rVV10 predicts that a freestanding sheet of HgTeCl in P1̄, No. 2 (4 layers) has a calculated minimum direct energy gap of 0.599 eV.
MS1 predicts that a neutral vacancy on the O sublattice (V_O) (site 1 of 2) in SrYO in P1̄, No. 2 (36-atom cell) has a near-Fermi-level density of states (DOS, window half-width ≈ 0.4 eV) of 0.688 states/eV per atom.
r²SCAN gives Mo substituting for Nb in Hf4NbC4 in I4/m (1 in 4) a near-Fermi-level density of states (DOS, window half-width ≈ 0.4 eV) of 0.388 states/eV per atom.
GGA-PBEsol predicts that Sc₃AuO₆ in P1̄, No. 2 has a calculated largest energy gap near the Fermi level of 1.854 eV and a calculated highest occupied to lowest unoccupied eigenvalue gap of 1.854 eV.
mBEEF gives a (101̄1)-oriented film of CoPt₄ (about 7 Å thick ({733} on the underlying cubic axes)) a near-Fermi-level density of states (DOS, window half-width ≈ 0.2 eV) of 1.338 states/eV per atom, a spin polarization near the Fermi level of -15.82 % and a highest spin magnetic moment among all atomic sites of 2.197 μ_B.
N12 predicts that MgZn3W4N8 in C2/m (remark: doubtful: it includes the strain energy of another functional's geometry) has a formation energy referenced to the P63/mmc phases of MgWN₂ and ZnWN₂ of -0.744 meV/atom.
r²SCAN gives MgLaYAl in F4̄3m, No. 216 a near-Fermi-level density of states (DOS, window half-width ≈ 0.2 eV) of 0.594 states/eV per atom and a ⟨vF⟩ of 3.256 10⁵ m/s.
MACE-MPA-0 (machine-learned potential) gives a neutral vacancy on the Al sublattice (V_Al) (next to 5 Al, 4 Co and 4 Pt) in Co₂PtNi₂Al₅ in P4mm, No. 99 (40-atom cell, from the pure elements) a formation energy E_f of 2.2 eV.
GGA-PBEsol gives ZnHf2O5 in Cmcm an E_form of -3.0 eV per atom.
DFT-LDA predicts that Ca₂CdAsBi (100) in Cmc2₁, No. 36 (6.7 Å film) has a VBM depth below vacuum of 4.1 eV.
LAK predicts that ordered Si₀.₅Sn₀.₅ (010) in Pnnm, No. 58 (12.7 Å film, hydrogen-capped) has a VBM depth below vacuum of 4.7 eV.
GGA-PBEsol predicts that MnFeCoNi (112̄0) in P3m1, No. 156 (3.7 Å film) (remark: doubtful: the cells may differ in a second way, such as a distortion that only some of them made, so their differences needn't come from the stated change) has a magnetic moment of 2.3 μ_B/atom.
Stillinger-Weber (force field) gives Zn4HgSeTe4 in P1 a volume per atom of 28 Å³ per atom.
PBEsol+D3(BJ) gives Ba₄Bi₂O (100) in I4mm, No. 107 (5.2 Å film) an electron affinity χ of 0.3 eV.
GGA-PBEsol predicts that a neutral vacancy on the Ge sublattice (V_Ge) (site 2 of 2) in ordered Sn₀.₁Ge₀.₂Si₀.₇ in P1, No. 1 (30-atom cell, from the pure elements) (remark: doubtful) has a formation energy E_f of 2.8 eV.
HISS gives the (100) surface of CoPdNi in C2/m (15.9 Å film) a near-Fermi-level density of states (DOS, window half-width ≈ 0.2 eV) of 0.258 states/eV per atom, a spin polarization near the Fermi level of -18.01 % and a highest spin magnetic moment among all atomic sites of 2.342 μ_B.
r2SCAN+rVV10 predicts that substitutional Ge on the Si site (Ge_Si) in LaZnSi in P6₃/mmc, No. 194 (1 in 12) has a near-Fermi-level density of states (DOS, window half-width ≈ 0.4 eV) of 0.563 states/eV per atom.
HISS predicts that substitutional Au on the Mg site (Au_Mg) (site 5 of 7) in Mg₁₄ZrAl in Amm2, No. 38 (1 in 28) has a near-Fermi-level density of states (DOS, window half-width ≈ 0.4 eV) of 0.363 states/eV per atom.
MS0 gives TaWSi₄ in P4/mmm, No. 123 (remark: doubtful: it includes the strain energy of another functional's geometry) an E_form of -0.2 eV per atom.
HISS gives the (100) surface of GaAl4PSb4 in Imm2 (6.4 Å film) an electron affinity χ of 4.8 eV.
WC predicts that substitutional Al on the Ga site (Al_Ga) in CaPtPdGa₂ in I4̄m2, No. 119 (1 in 10) has a near-Fermi-level density of states (DOS, window half-width ≈ 0.4 eV) of 0.497 states/eV per atom.
SevenNet-0 (machine-learned potential) predicts that Ba₂AgPd₃Zn₄ in C222, No. 21 has a maximum phonon frequency at Γ (simulation cell) of 172.0 cm^-1.
HSE predicts that substitutional Ge on the Si site (Ge_Si) in ZrPdSi in Pnma, No. 62 (1 in 8) has a calculated highest occupied to lowest unoccupied eigenvalue gap of 0.000 eV.
r2SCAN-L predicts that Au12AgIn3 in Amm2 has a near-Fermi-level density of states (DOS, window half-width ≈ 0.4 eV) of 0.299 states/eV per atom.
r2SCAN+D3(BJ)-ATM gives HfVSi₂O₇ in C2, No. 5 a highest spin magnetic moment among all atomic sites of 2.398 μ_B.
GGA-PBEsol gives substitutional Ag on the Cd site (Ag_Cd) in CdAl₂SnO₆ in P3̄m1, No. 164 (1 in 4) (remark: doubtful: it relaxed to a cell whose proportions differ from the given one's by over 8%) a calculated highest occupied to lowest unoccupied eigenvalue gap of 0.000 eV.
GGA-PBEsol gives WPd₃ (100) in Pmmn, No. 59 (9.0 Å film) a near-Fermi-level density of states (DOS, window half-width ≈ 0.2 eV) of 0.834 states/eV per atom.
GGA-PBEsol gives Ru5Rh3Pt2 in P3m1 a bulk modulus B0 of 314 GPa.
rSCAN gives SrH₄N₂ (110) in I4₁/amd, No. 141 (5.8 Å film) a VBM depth below vacuum of 4.4 eV.
vdW-DF-cx gives neutral antisite Zn on the Ti sublattice (Zn_Ti) (site 2 of 5) in Ti₁₂ZnGa₃ in P4/mmm, No. 123 (32-atom cell) a near-Fermi-level density of states (DOS, window half-width ≈ 0.4 eV) of 1.096 states/eV per atom.
HSE gives Ga₄SiO₈ (001) in C2/m, No. 12 (15.1 Å film) a surface energy of 1.5 J/m2.
HSE06+D3 gives a freestanding sheet of GeRhTe₃ in R3̄, No. 148 (3 layers) a calculated Eg of 0.9 eV.